Calculated properties

r2SCAN ΔSCF run on TaN(001)/a-SiO2/TaN(001) MIM structure with 4.0 added oxygen atoms per nm², Ta atom (bonded to 5 N at 2.18 to 2.34 Å; 1.9 Å from the defect's centre; 4.4 Å into the electrode from the electrode's other outer plane) at an N vacancy (4.4 Å into the electrode from the electrode's outer plane) in a stack (remark: atoms' shifts narrowly missed their lab check; one small model of the interface) finished: core-level Ta 4f binding-energy shift (relative to the same atom without the defect) = -0.70 eV